DFT results

At the DFT (r2SCAN) level, Bi2ScO6 in P321, no. 150 shows a lattice mismatch strain with SrTiO3(111) for the best simple match that retains symmetry of 3.26 %.
According to DFT (r2SCAN), Ti2NbO6 in P-31m, no. 162 has a lattice mismatch strain with SrTiO3(111) for the best simple match that retains symmetry of 4.11 %.